crystal & case & functional & remark & mean energy change of the reaction on going from zero to this coverage [eV] \\
\hline
ZrN(100) surface carrying 2.4 adsorbed sulfur atoms per nm², with no adsorbates beforehand & reaction H2S(g) → S(surface) + H2(g), 0.84 nm² cell & rev-vdW-DF2//r2SCAN+rVV10 & not checked against measurements & -1.41 \\